Simulation summary

At the DFT-PBEsol level, the (010) surface of In3AsS3 (Cm) (6.1 Å film) shows a surface energy of 0.46 J/m².

According to PET-OMat-S (machine-learned potential), Au substituting for Pd (4-fold site) in Pd2Si (P31m) (1 in 18) has a substitution energy of 1.16 eV.

According to DFT (r2SCAN), a neutral Zn vacancy (V_Zn) (9-fold site) in Sr3Zn8Ga3 (P-1) (28-atom cell) has a mean outward shift of the defect site's first shell of neighbours of 0.017 Å and a largest shift of a host atom of 0.310 Å.

According to DFT (LDA), a substitutional Pt impurity at the Pb site (Pt_Pb) in rock salt PbSe (6.25% Pt) (remark: doubtful: the moment doesn't fit the electron count, so bands are partly filled on this k-mesh) has a calculated gap between filled and empty levels of 0.000 eV.